Simulation summary

compound & space group & system & theory & remark & result \\
\hline
NbTaP2 & Pmm2, No. 25 & - & rev-vdW-DF2 & - & N(E) within ~0.4 eV of EF 0.234 states/eV per atom \\
Co4V3TiSi4 & Pm, No. 6 & uniaxial strain ∥ [100]: +0.8% & revTPSS & - & N(E) within ~0.4 eV of EF 0.705 states/eV per atom \\
Sr5Bi3 & P63/mcm & +1.5% uniaxial strain along [11-20] & PBEsol & - & N(E) within ~0.4 eV of EF 0.334 states/eV per atom; energy relative to the unstrained structure 1.634 meV atom⁻¹; uniaxial stress σ (positive in tension) 0.940 GPa \\
ReSSe & P3m1, No. 156 & same cell size and shape as WSSe & r²SCAN+rVV10 & - & N(E) within ~0.4 eV of EF 0.679 states/eV per atom; spin polarization ratio near the Fermi energy 39.01 %; highest spin moment of any atom 0.643 μ_B \\
Hf5ZrN6 & P2/m & +2% biaxial strain in the (001) plane, other dimensions held & PBE & - & N(E) within ~0.4 eV of EF 0.296 states/eV per atom \\
Al6Cu4CoRu & P2/m, No. 10 & - & LDA & - & N(E) within ~0.4 eV of EF 0.417 states/eV per atom \\
WNb6C2O5 & P3m1, No. 156 & - & PBE & - & N(E) within ~0.4 eV of EF 0.335 states/eV per atom \\
Sn3Ag2Au3Pd4 & P-3m1, No. 164 & - & rev-vdW-DF2 & - & N(E) within ~0.4 eV of EF 0.407 states/eV per atom \\
TaGaCu4O8 & I-4m2, No. 119 & - & PBEsol & - & N(E) within ~0.4 eV of EF 0.245 states/eV per atom; spin polarization ratio near the Fermi energy -14.48 %; highest spin moment of any atom 0.574 μ_B \\
HfZrNb2O8 & P2/m & +1.6% uniaxial strain along [001] & PW91 & doubtful & N(E) within ~0.4 eV of EF 0.634 states/eV per atom \\
WNbS2Se2 & Pm, No. 6 & - & PBEsol & - & N(E) within ~0.4 eV of EF 0.378 states/eV per atom \\
AgV2O4 & I41/amd, No. 141 & spin-unpolarized & RPBE & doubtful & N(E) within ~0.4 eV of EF 1.026 states/eV per atom \\
Ta2LaCs2O8 & P4/mmm, No. 123 & +1.6% [100] uniaxial strain, lateral dimensions fixed & PBE & doubtful: the average over energy may be far from the value at the Fermi level itself, and can even change the other way & N(E) within ~0.4 eV of EF 0.380 states/eV per atom \\
VNbTiN3 & C2/c, No. 15 & - & PBEsol & - & N(E) within ~0.4 eV of EF 0.554 states/eV per atom \\
Mo2TiNbSi8 & Pm, No. 6 & - & optB88-vdW & - & N(E) within ~0.4 eV of EF 0.527 states/eV per atom \\
Nb2TaCN2 & C2/m, No. 12 & 4 GPa & PBE & - & N(E) within ~0.4 eV of EF 0.423 states/eV per atom \\